DFT results

aqueous cleavage of the Si-O bond of SiF2-O in the ring SiF2O(SiH2O)3 (a cluster model of SiO2) by HF, 1 M etchant, 3 more waters treated explicitly, associative channel
functional: ωB97M-V/SMD//B3LYP-D4
remark: this method missed its lab check; the change with temperature is unreliable
maximum Gibbs energy rise from the reactants or any minimum to a later transition state at 80 °C: 52.9 kJ mol⁻¹
decadic logarithm of the Eyring–Polanyi rate per bond in s⁻¹ at 80 °C with etchant at 1 mol dm⁻³: 5.0

reaction Al(CH3)2(Cp)* → Al(CH3)2* + (Cp)* on Al/Rh-terminated RhAl(110)
functional: rev-vdW-DF2
remark: this method puts whole depositions too far uphill
energy change of the surface reaction, each species adsorbed on its own: 0.12 eV

CH3C(C)CHCC adsorbed on Ru(0001) precovered with 11.8 O per nm², 1.02 nm² cell
functional: rev-vdW-DF2
minimum adsorbate–surface C–Ru distance: 2.01 angstrom
max. C-C bond length (adsorbate): 1.48 angstrom

InMe3 adsorbed on bare wurtzite ZnO(10-10), molecularly adsorbed at 0.75 per nm²
functional: r2SCAN+rVV10
remark: not checked against measurements; partly dissociated, with a bond stretched by over 18%; at best metastable, as a reacted form is lower in r2SCAN+rVV10
Ead (negative values indicate attraction to the surface): -1.92 eV

the gas-phase dissociative ionization e⁻ + ReO(OMe) → Re(OMe)⁺ + O + 2 e⁻
functional: CCSD(T)//ωB97X-D3(BJ)
remark: not checked against measurements; a large triples correction
0 K thermochemical threshold energy: 14.32 eV

reaction MoOClBr(g) → MoOCl(g) + Br(g)
functional: CCSD(T)//ωB97X-D3(BJ)
remark: not checked against measurements; some of this molecule's thresholds have a large triples correction
bond cleavage energy at 0 K: 3.74 eV

zinc-blende-type ZnO alloyed with Be at a cation fraction of 41.7%, fully relaxed Zn₂₈Be₂₀O₄₈ supercell, one special quasi-random structure
functional: r2SCAN+rVV10
remark: the same calculation in HSE06 missed its lab check
theoretical energy gap (counting any defect levels): 2.62 eV

wurtzite AlN with Ti on 4.17% of the cation sites and C on 4.17% of the anion sites, fully relaxed, one Al₄₆Ti₂C₂N₄₆ SQS, lowest unconstrained polarization switching pathway found for 48 f.u.
functional: DFT (PBEsol)
remark: not checked against measurements
activation barrier for ferroelectric switching: 88.1 meV per formula unit

gas-phase dissociative electron attachment e⁻ + Mo(NtBu)F → Mo(NtBu)⁻ + F
functional: r2SCAN-D4//ωB97X-D3(BJ)
remark: not checked against measurements
0 K thermochemical threshold energy: 5.65 eV

amorphous In-Ga-Zn-O (In:Ga:Zn = 2:1:2), O atom (bonded to 3 Zn; 3.46 Å from the defect) at an O vacancy holding one H (charge +1; as H on metal; the missing O was bonded to 2 In and 2 Zn; nearest metals In at 2.1 Å, In at 2.3 Å, Zn at 2.5 Å, Zn at 3.1 Å and In at 3.7 Å)
functional: LAK on r2SCAN geometries
remark: such values missed their lab check; a learned potential made the glass
¹⁷O NMR quadrupolar coupling parameter C_Q: 4.01 MHz

amorphous Ta₂O₅ surface with an OH density of 4.7 nm⁻², methoxo(methyl)bis(methylcyclopentadienyl)hafnium adsorbed, 1.27 nm² surface unit cell, gas-phase pressure of 10 Pa
functional: transition-state theory on HSE06-D3(BJ)//r2SCAN+rVV10
remark: not checked against measurements; one patch of a glass that a learned potential made; the adsorbed molecule has a nearly broken bond; the slab has a lower form
log10 θeq of the intact molecule at 250 °C, neglecting reactions: 0.0

initially bare bixbyite In₂O₃(111) surface at an adsorbed HF coverage of 6.8 nm⁻², periodic surface cell, 1.78 nm² in area
functional: r2SCAN+rVV10
remark: a rebuilt layer, which a real surface needn't reach; from a provisional projection
mean ICOHP of the intact O–In back bonds before modification, for surface O bonded to 2 H of the added atoms: -4.45 eV
avg. ICOHP (O–In back bonds, intact), after modification, surface O bound to 2 added H: -3.38 eV